{"compound": "H6O2ICl", "space_group": "R3m, rhombohedral", "system": "(0001) biaxial strain, ε = -1%", "method": "r2SCAN+rVV10", "calculated smallest valence-to-conduction band gap at the same k-point [eV]": 5.116}
{"compound": "RbAuS", "space_group": "Cmcm, orthorhombic", "system": "at the lattice parameters of CsAuS", "method": "HSE06", "calculated smallest valence-to-conduction band gap at the same k-point [eV]": 2.922}